First-principles data

r2SCAN+rVV10 run on C22H18CuN2O18Yb2 in P-1 finished: bulk modulus divided by modulus of rigidity = 2.05, longitudinal sound velocity vL = 3.64 km s⁻¹, transverse wave speed cT = 1.98 km s⁻¹, average sound velocity = 2.21 km s⁻¹, Debye temperature (ΘD) = 306 K, amorphous limit of the lattice thermal conductivity = 0.91 W m-1 K-1
r²SCAN run on AgAsS2O8 in R-3 finished: effective mass of holes in the a–b plane = 2.4 m0, hole effective mass along c = 5.1 m0
r²SCAN run on In(SH)S in Pmn2_1 finished: G = 24.0 GPa, elastic modulus (E) = 62.5 GPa, lateral contraction ratio ν = 0.30, crystal density = 4.05 g/cm^3, inverse volume compressibility = 51.6 GPa, universal anisotropy factor AU = 1.1
r2SCAN+rVV10 run on SbSe in C2/m finished: main component Vzz of the EFG tensor at Sb = -26.4 ×10²¹ V/m², quadrupole asymmetry parameter for antimony = 0.46, Sb NQCC (absolute value) = 347 MHz, Sb NQR frequency ν_NQR (highest line) = 100 MHz, main component Vzz of the EFG tensor at Se = -36.3 ×10²¹ V/m², quadrupole asymmetry parameter for selenium = 0.22
r²SCAN run on VNiRuAl in F-43m finished: site-projected magnetic moment of V = 1.05 Bohr magnetons, site-projected magnetic moment of Ni = 0.85 Bohr magnetons, site-projected magnetic moment of Ru = 0.06 Bohr magnetons
r²SCAN run on MgHf3Pd4 in P4/mmm finished: abs. cross section per particle volume (small sphere in water, 400–700 nm) = 27 μm²/μm³, abs. cross section per particle volume (small sphere in water, 700–1350 nm) = 6.4 μm²/μm³
r²SCAN run on Y5TeS4 in C2/m finished: N_4d(EF) of Y in states/(eV·Y atom) = 0.75, N_5s(EF) of Te in states/(eV·Te atom) = 0.009, N_5p(EF) of Te in states/(eV·Te atom) = 0.086, N_3p(EF) of S in states/(eV·S atom) = 0.073
r²SCAN run on YSc2MgZn4 in R-3m finished: minimum magnesium–zinc bond distance d_min = 2.85 Å, minimum scandium–zinc bond distance d_min = 2.85 Å, minimum yttrium–zinc bond distance d_min = 2.95 Å
r2SCAN+rVV10 run on Fr3NbTeS3 in R3m finished: centre of gravity of the occupied S 3p states with respect to the top of the valence band = -1.34 eV
r²SCAN run on PbBi2O6 in P42/mnm finished: λ at the reflectance dip = 610 nm, reflectance at the local minimum of the reflection spectrum = 13 %
r2SCAN+rVV10 run on LaEuI4 in C2/c finished: valence-band separation Ev1 − Ev2 within the VBM spin channel = 0.00 eV
r²SCAN run on CrFeAl2 in Fm-3m finished: mean Bader atomic volume of chromium = 15.0 Å³, mean Bader atomic volume of iron = 19.6 Å³, mean Bader atomic volume of aluminum = 8.4 Å³
r2SCAN+rVV10 run on Bi2MnS4 in Fd-3m finished: band gap pressure coefficient = -17.6 meV/GPa, calculated V(dE_g/dV) = 1.13 eV, calculated change in the smallest direct energy gap per unit volumetric strain = 0.49 eV, volume scaling exponent of the magnetic moment = 0.15, inverse volume compressibility = 64.2 GPa
r²SCAN run on Ca2NpN3 in C2/m finished: Np spin moment magnitude (with SOC) = 1.83 Bohr magnetons, net μ_spin (SOC) = 1.87 μB per formula unit
r²SCAN run on TiV5Mn4 in P4/mmm finished: electronic DOS at the Fermi energy = 0.63 per eV per atom
r2SCAN+rVV10 run on RaSrSiS4 in P2_1/m finished: splitting of the top two valence bands = 0.00 eV
HSE06 run on C4H5AgN4S2 in P-1 finished: calculated smallest direct band-gap energy Eg,dir = 4.14 eV, calculated Eg (with SOC) = 4.12 eV
r2SCAN+rVV10 run on Sr3MgI6Br2 in C2/m finished: Br NQCC (absolute value) = 61.3 MHz, Br NQR frequency ν_NQR (highest line) = 33.5 MHz
r²SCAN run on Na2Mn2VSe4 in C2/m finished: effective mass of holes in the b direction = 2.6 m0, hole mass 2° off the c-axis = 18 m0
r2SCAN+rVV10 run on RbLiIrCl6 in P312 finished: total magnetic moment per atom = 0.1 μ_B/atom
HSE06 run on Cs4CuP2 in R-3m finished: max. abs. magnetic moment per Cu atom (within atomic spheres) = 0.15 Bohr magnetons, max. abs. magnetic moment per P atom (within atomic spheres) = 0.15 Bohr magnetons
r2SCAN shifted to the HSE06 gap run on scandium niobate (ScNbO4) in Cmmm finished: direct optical absorption onset E_onset at 1 μm⁻¹ = 4.44 eV, calculated absorption onset relative to the band gap = 0.81 eV, direct optical absorption onset E_onset at 10 μm⁻¹ = 4.90 eV, α_direct at λ = 589 nm = 0.00 per μm, theoretical maximum power conversion efficiency of a 0.5 μm thick solar cell from direct absorption = 0.0 %
r²SCAN run on MgHfAgIn in P4mm finished: real part of the dielectric constant at a wavelength of 633 nm = -0.14, imaginary permittivity ε″ at 633 nm = 26
r²SCAN run on TaVMn4 in F-43m finished: mean Bader atomic volume of tantalum = 16.4 Å³, mean Bader atomic volume of vanadium = 11.8 Å³, mean Bader atomic volume of manganese = 13.2 Å³
r²SCAN run on Ba2PdZn2 in C2/m finished: ε2^inter(0.5 eV) = 71, ε2^inter(0.75 eV) = 44, ε2^inter(1 eV) = 33, ε2^inter(1.25 eV) = 23, ε2^inter(1.5 eV) = 21, ε2^inter(2 eV) = 10
r2SCAN+rVV10 run on LaYSbTe in R3m (remark: metallic, and in good metals electrons carry most of the heat) finished: Wiedemann–Franz estimate of the electron thermal conductivity in r2SCAN at room temperature = 33 W m-1 K-1, bulk modulus divided by modulus of rigidity = 1.81, longitudinal sound velocity vL = 4.16 km s⁻¹, transverse wave speed cT = 2.35 km s⁻¹, average sound velocity = 2.61 km s⁻¹, Debye temperature (ΘD) = 246 K, amorphous limit of the lattice thermal conductivity = 0.49 W m-1 K-1
r²SCAN run on Zr6MnSe2 in P-62m finished: ε2^inter(0.5 eV) = 73, ε2^inter(0.75 eV) = 58, ε2^inter(1 eV) = 38, ε2^inter(1.25 eV) = 37, ε2^inter(1.5 eV) = 33, ε2^inter(2 eV) = 25
r²SCAN run on BaFeZnGa2 in P4/mmm finished: Ba 5p orbital occupancy per atom = 5.9, centre of gravity of the occupied Ba 5p states with respect to the Fermi energy = -13.67 eV, Fe 3d orbital occupancy per atom = 6.9, centre of gravity of the occupied Fe 3d states with respect to the Fermi energy = -2.29 eV, Zn 3d orbital occupancy per atom = 10, centre of gravity of the occupied Zn 3d states with respect to the Fermi energy = -7.13 eV
r2SCAN+rVV10 run on C12H20O2 in P21 finished: splitting of the top two valence bands = 0.01 eV
r²SCAN run on TiNiRhPt in Pmmm finished: calculated Eg (with SOC) = 0.00 eV
r²SCAN run on La3YS4 in C2/m (remark: metallic, and in good metals electrons carry most of the heat) finished: bulk modulus divided by modulus of rigidity = 2.04, longitudinal sound velocity vL = 5.16 km s⁻¹, transverse wave speed cT = 2.81 km s⁻¹, average sound velocity = 3.13 km s⁻¹, Debye temperature (ΘD) = 322 K, amorphous limit of the lattice thermal conductivity = 0.71 W m-1 K-1
r²SCAN run on molybdenum disilicide (MoSi2) in Pnma finished: ρλ figure of merit along the worst transport axis = 103 ×10⁻¹⁶ Ω m²